r²SCAN gives cubic Cu$_{3}$La$_{3}$Sb$_{4}$ (I$\bar{4}$3d) ((110) plane strained biaxially by -1.5%) an onset of the high-absorption region (α ≥ 10/μm) of 1.276 eV, an optical reflectivity at a wavelength of 589 nm of 50.14 %, an index of refraction at 589 nm of 4.320, a k at 589 nm of 2.521, an index of refraction at 193 nm of 1.211 and a k at 193 nm of 2.203. TASK predicts that orthorhombic Cl$_{2}$HNa (Pnnm) (+3% [010] uniaxial strain) (remark: doubtful) has a conduction-band effective mass of 1.94 m_e. HSE06 gives orthorhombic ordered Cd$_{0.25}$Zn$_{0.75}$Se$_{0.75}$Te$_{0.25}$ (Imm2) a crystal density of 5.380 g/cm³, a mean nearest-neighbour (NN) spacing of 2.525 angstrom, a cell parameter a of 8.369 angstrom, a cell length b of 8.389 angstrom and a unit-cell edge length c of 11.84 angstrom. r²SCAN gives orthorhombic ordered Rb$_{0.5}$K$_{0.5}$LiCdTe$_{2}$ (C222) (remark: doubtful) a direction-averaged hole mass m$_{h}$ (harmonic mean) of 0.529 m_e. PBEsol gives tetragonal Cu$_{4}$MnS$_{5}$ (I$\bar{4}$) ((001) plane strained biaxially by +2%, remaining dimensions unchanged) a density of states within about 0.2 eV of the Fermi energy of 0.493 states/eV per atom, a spin polarization ratio near the Fermi energy of 34.28 %, a highest spin magnetic moment among all atomic sites of 1.743 μ_B and a mean biaxial stress (tension positive) of 3.602 GPa. AM05 predicts that orthorhombic CoGeNb (Pnma) has a density of states within about 0.4 eV of the Fermi energy of 0.625 states/eV per atom. optB86b-vdW gives Fe3Co4Pd3 (P3m1) a density of states within about 0.2 eV of the Fermi energy of 1.080 states/eV per atom, a spin polarization ratio near the Fermi energy of -69.29 % and a highest spin magnetic moment among all atomic sites of 2.702 μ_B. PET-OMAD-S+D3(BJ) (machine-learned potential) predicts that monoclinic ordered Sn$_{0.25}$Ge$_{0.75}$O$_{2}$ (C2/m) (-2% [100] uniaxial strain) has a strain energy E$_{s}$ of 2.305 meV atom⁻¹ and a uniaxial stress (+ tensile, − compressive) of -3.618 GPa. PET-MAD-S 1.6+D3(BJ) (machine-learned potential) gives BaSrGa2F10 (Imm2) a cell volume per atom of 15.4 Å³/atom. LDA gives S (C2/m) (at 2 GPa) a calculated bandgap of 0.32 eV. In experiments on S (Fddd) at ambient pressure, the band gap is 2.5 eV. r2SCAN+rVV10 predicts that Mg2MnCl6 (C2/m) (spins alternating (110) planes) has a net spin moment of 0.00 μB/atom. HSE06 gives InGa2 (I4/mmm) (remark: doubtful: it relaxed to a cell whose proportions differ from the given one's by over 8%) a heat of formation of 0.06 eV per atom. HSE06 predicts that trigonal Ga$_{3}$Ge$_{2}$O$_{14}$Sr$_{3}$Ta (P321) ((0001) plane strained biaxially by +3%) has a cell parameter a of 8.670 angstrom, a unit-cell edge length c of 5.006 angstrom, a crystal density of 5.209 g/cm³, a mean nearest-neighbour (NN) spacing of 1.897 angstrom, a min. Ge–1NN distance of 1.710 angstrom and a longest Ge bond length in the first coordination shell of 1.774 angstrom. r2SCANh gives TlAgCdS2 (P2/c) (on the lattice of KAgCdS2) a calculated direct band gap of 2.836 eV. PBEsol+U predicts that orthorhombic dicalcium cuprate (Immm) (10 GPa) has a density of states within about 0.2 eV of the Fermi energy of 0.112 states/eV per atom. PBEsol gives rhombohedral AgCuSn (R$\bar{3}$m) a cell volume per atom of 18.8 Å³/atom. PBEsol predicts that orthorhombic BiKMg$_{2}$RbSb (Aem2) has a conduction-band effective mass of 0.10 m_e. HSE06 gives monoclinic BiInPb (Cm) a heat of formation of 0.04 eV per atom. EAM (force field) predicts that tetragonal Ag$_{4}$Ni$_{5}$ (I4/mmm) (remark: without LO-TO splitting) has a highest Γ-point phonon frequency of 218 cm⁻¹. r²SCAN gives tetragonal CdPt$_{2}$Sc (P4/mmm) (remark: without LO-TO splitting) a highest Γ-point phonon frequency of 282 cm⁻¹. PBEsol predicts that hexagonal CZr$_{3}$ (P6$_{3}$22) has a bulk modulus K of 130 GPa. rSCAN gives BaScAuSe3 (P21/m) a calculated direct band gap of 0.390 eV. MACE-MPA-0 (machine-learned potential) gives trigonal GeO$_{6}$PbTe (P312) a G$_{H}$ of 46.54 GPa, a Hill Young's modulus E$_{H}$ of 120.0 GPa, an elastic stiffness c11 of 208.6 GPa, an elastic stiffness c12 of 88.90 GPa, an elastic stiffness c13 of 46.80 GPa and an elastic stiffness c33 of 121.3 GPa. r²SCAN predicts that orthorhombic ordered In$_{0.875}$Ga$_{0.125}$P$_{0.25}$As$_{0.75}$ (Pmm2) ((001) plane strained biaxially by +2%) has a longest As bond length in the first coordination shell of 2.676 angstrom and a (001) out-of-plane strain of -2.166 %.